First-principles data

## a-SiO2 slab with 4.1 surface OH per nm², dicobalt hexacarbonyl tert-butylacetylene adsorbed, 1.45 nm² cell
transition-state theory on rev-vdW-DF2//r2SCAN+rVV10 results
remark: not checked against measurements; one patch of a glass that a learned potential made; the slab has a lower form
molecular desorption activation energy from the local Arrhenius slope at 250 °C: 0.78 eV
log10 k_des (k_des in s⁻¹) for desorption of the intact molecule at 150 °C: 10.2
log10 k_des (k_des in s⁻¹) for desorption of the intact molecule at 250 °C: 12.0